Computed values

We ran r2SCAN+rVV10 on indium adatom on free-standing single-layer 1T-PtS2 (remark: not checked against measurements) and found that its binding energy of the free neutral atom to the sheet (positive if bound) is 1.89 eV.
When a freestanding (101)-oriented tetragonal ZrO2 (P42/nmc) thin film with a thickness of 6 cation layers (indexed using lattice parameters 3.6, 3.6 and 5.2 Å, nothing adsorbed, 1 Ca-for-Zr substitution(s) with 1 O vacancy per 45 Å² cell, dopants at the film center) is calculated with LDA on r2SCAN+rVV10 geometries (remark: not checked against measurements; the doped film is only metastable; includes a rearrangement of a face), the solution energy per Ca, taking up rock-salt CaO and giving off monoclinic ZrO2 is 0.258 eV per Ca and the magnitude of the change in the vacuum-level step ΔE_vac due to doping is 0.26 eV.
When the etch step *TiF + HF(g) → *TiF-F + H (on 1 O), where F is shared with Ti (HF splitting its H-F bond) on anatase-phase TiO2(101) after fluorination, with 5.2 nm⁻² terminal F and 5.2 nm⁻² bridging F (at a site with one Ti that starts bonded to O at 1.86, O at 1.93, O at 1.93, O at 1.96, O at 2.00 and F at 1.98 Å, 1.16 nm² cell) is calculated with transition-state theory on RPBE//r2SCAN+rVV10 (remark: not checked against measurements), the log10 of the reaction rate per free site in s⁻¹ from the gas phase at 1 Torr and 25 °C is -33.3, the log10 of the reaction rate per free site in s⁻¹ from the gas phase at 1 Torr and 250 °C is -18.0 and the log10 of the reaction rate per free site in s⁻¹ from the gas phase at 1 Torr and 600 °C is -9.9.
When an O atom (neighbours Zn at 2.06 Å (which has 4 O), In at 2.20 Å (5 O), In at 2.24 Å (5 O), In at 2.53 Å (6 O), In at 2.54 Å (6 O); 2.89 Å from the defect) at an O vacancy with one H 2.1 Å away (charge 0; as H on metal; the missing O was bonded to 2 In, 1 Ga and 1 Zn; the metals nearest to the vacant site are In at 1.7 Å, In at 1.8 Å, Ga at 2.5 Å, Zn at 2.6 Å and Zn at 3.2 Å) in amorphous In-Ga-Zn oxide (In:Ga:Zn = 2:1:3) is calculated with LAK on r2SCAN geometries (remark: not checked against measurements; a learned potential made the glass; this form is never the stable one in HSE06), the isotropic component of the ¹⁷O hyperfine tensor is -31.9 MHz, the principal value of A(¹⁷O) with the smallest magnitude is -22.4 MHz, the intermediate-magnitude principal value of the ¹⁷O hyperfine tensor is -22.5 MHz and the largest-magnitude ¹⁷O A-tensor principal component is -50.8 MHz.
We ran harmonic transition-state theory on r2SCAN+rVV10//rev-vdW-DF2 on HCOOH* dissociation into CHOH* + O* on the Ir(211) surface at an acac coverage of 1.6 nm⁻² (1.82 nm² cell, acac: acetylacetonate) (remark: the same calculation in rev-vdW-DF2 missed its lab check on clean surfaces' barriers; the layer has a lower arrangement that the search missed; counts from the reactant's rearranged layer; the top may be too high, as its layer is in a higher form than the reactant's; the search may have missed a lower arrangement of the layer; any barrier to entering the layer is left out) and found that its log10 of the probability of reaction per impinging gas molecule at 300 °C, provided the layer does not block it is -1.2.
We ran r2SCAN on r2SCAN+rVV10 geometries on a Si atom (in a molecule with no bond to the surface; bonded to C and 3 Cl) of intact adsorbed Si(nPr)Cl3 on clean Cu(111) surface (surface coverage 1.14 nm⁻²) (remark: at best metastable, as a reacted form is lower; a charge-transfer final state, so the main line may lie higher) and found that its Bader charge on Si in the core-hole state, including the charge of the hole is 1.92 e and its increase in the adsorbate's Bader electron population with the core hole (an overestimate of the charge transfer) is 0.60.
When C-substituted AlP (F-43m, 1.56% C occupancy on the P site, 3.8×10²⁰ cm⁻³) (periodic dopants in charge state q = 0, undoped lattice parameters from r2SCAN, w/o SOC) is calculated with LAK on r2SCAN geometries (remark: the same calculation in HSE06 missed its lab check), the calculated ΔEg on doping (host-like band edges) is -0.011 eV.
We ran ωB97M-V/SMD//B3LYP-D4 on the oxidative attack of H2O2 on the Ga–Sb bond of the Ga(OH)2(H2O)–SbH2 cluster model of GaSb in water (stepwise oxidative pathway, 1 M etchant, 3 added explicit waters) (remark: this method missed its lab check; the change with temperature is unreliable; B3LYP-D4 and ωB97M-V disagree, so the saddle may be misplaced; probably too high, as this functional overestimates saddles with a long O-O bond; the metal has fewer neighbors than in many solids, so may react far more easily than its film; the metal may hold too few waters; ωB97M-V's barriers on metals are below measured ones) and found that its log10 of the pseudo-first-order Eyring rate constant per bond in s⁻¹ at 80 °C and 1 mol/L etchant is -4.6.
We ran rev-vdW-DF2 on the band of the skeletal bend at C bonded to two C and O (mixed with the skeletal bend at Ir bonded to four O and Si; the 4th highest in wavenumber of 4 such; 2 modes per cell) at the reacting site after the step Si-H* + Ir(acac)3 → Si-Ir(acac)2* + Hacac on H-passivated Si(100)-2×1 surface made up of H–Si–Si–H dimers (supercell cross-section 1.2 nm²) (remark: not checked against measurements; the product may have lower forms) and found that its out-of-plane IR intensity per cell is 0.0 km/mol.
We ran r²SCAN on a Zn atom (with a share of the trapped electrons; neighbours O at 2.01, 2.09, 2.30 and 2.31 Å; nearest metal Ga at 2.40 Å; 1.72 Å from the defect) at an O vacancy holding one H (charge -1; as H on metal; the missing O was bonded to 1 In, 1 Ga and 1 Zn; nearest metals Ga at 1.7 Å, Zn at 1.7 Å, In at 2.4 Å, Ga at 2.6 Å and In at 2.9 Å) in amorphous InGaZnO4 (remark: a learned potential made the glass; it may ionize in a larger cell; metals trap two of the electrons, and in HSE06 such forms are almost never as stable as charge +1) and found that its additional s electron count in the atom's sphere compared with its defect-free value is 0.08.
We ran r2SCAN+rVV10 on the reaction Ge-H* + SiH(NMe2)3 → Ge-SiH(NMe2)2* + HNMe2 (ligand exchange on a hydrogen-ended surface) on Ge(100)-(2×1), with one H on each dimer atom (1.28 nm² cell) (remark: not checked against measurements; includes a rearrangement after desorption) and found that its desorption energy of the gas-phase product is -0.06 eV.
When Mg on Al's site next to Zr on Al's site in wurtzite AlN (P63mc) (charge -1, spin 1/2, about Cs symmetry, nucleus: Mg with 4 N at 2.00 to 2.07 Å, part of the defect, 2.94 Å from the atom with the most spin) is calculated with PBEsol on HSE06 geometries, the ²⁵Mg quadrupolar coupling constant CQ is 7.43 MHz and the site spin magnetisation (Voronoi-cell integration) is 0.023 electrons.